Calculated properties

HfTiMoAu [P4mm]; MACE-MPA-0 (machine-learned potential); elastic constant C44 50.21 GPa; Poisson's ratio (Hill average) 0.327; longitudinal speed of sound in a polycrystal 4.230 km/s; transverse speed of sound in a polycrystal 2.147 km/s; elastic Debye temperature 275.6 K
Sc2HfZn [#123]; r2SCAN+rVV10; density of states within about 0.2 eV of the Fermi level 0.909 states/eV per atom; mean Fermi velocity 2.469 10⁵ m/s
Ti3TaAl4 [#12]; PET-OMAD-S (machine-learned potential); lowest optical phonon at the zone centre (negative if imaginary) 120.8 cm⁻¹
Mg4TaNbN6 [#8], +2.4% biaxial strain in the (100) plane, other dimensions held; HSE06; theoretical band gap 3.83 eV
InGa3NP2As [#25]; r2SCAN; volume 19.5 Å³ per atom
InGa5P6 [#157]; GFN1-xTB (tight binding); bulk modulus 71 GPa
LaRh2Pd4 [I4/mmm]; r2SCAN-L; density of states within about 0.2 eV of the Fermi level 1.008 states/eV per atom
YSH [#187]; PBEsol on HSE06 bands+SOC; hole mobility at 300 K (in the basal plane) 405.5 cm²/(V s); hole mobility at 300 K (along c) 131.9 cm²/(V s); hole mobility at 300 K (in the strained plane, on average) 268.8 cm²/(V s); hole mobility at 300 K (normal to the strained plane) 405.5 cm²/(V s)
YNi4Ga [#65]; PBEsol; density of states within about 0.2 eV of the Fermi level 0.567 states/eV per atom; shear modulus (Hill average) 73.10 GPa; Young's modulus (Hill average) 190.1 GPa; Poisson's ratio (Hill average) 0.300; longitudinal speed of sound in a polycrystal 5.649 km/s; transverse speed of sound in a polycrystal 3.020 km/s
IrSnTe [P21/c], -3% biaxial strain in the (001) plane; PBEsol; theoretical band gap 0.15 eV
CaAg2TiS4 [#82]; RS-DDH+SOC; theoretical smallest direct gap 2.927 eV
YCo2GeAs [#42]; PBEsol+DMFT; largest lasting moment of a d shell in the paramagnet 0.400 μB; largest instantaneous moment of a d shell 1.416 μB; mass enhancement of the quasiparticles 1.740
ordered Cd0.8Mg0.2Te [#166]; r2SCAN; density 6.636 g/cm³; mean distance to the nearest neighbour 3.023 Å; lattice constant a 4.280 Å; lattice constant c 52.62 Å; mean distance from the Cd site to its 6 nearest neighbours 3.040 Å
Zr5Ni3 [#123]; WC (remark: doubtful: it includes the strain energy of another functional's geometry); energy of formation -0.30 eV per atom
Al6P5As [C222], at 3 GPa; PET-OMAD-S (machine-learned potential); volume 20.1 Å³ per atom
HfCuPd3Zn [R3m]; LDA; theoretical band gap 0.00 eV